Simulation summary

| formula | method | E(step foot) − E(terrace) [eV] |
|---|---|---|
| single antimony adatom at the B-type step edge, with its triangular microfacet, on titanium (0001) | r2SCAN+rVV10 | -0.727 |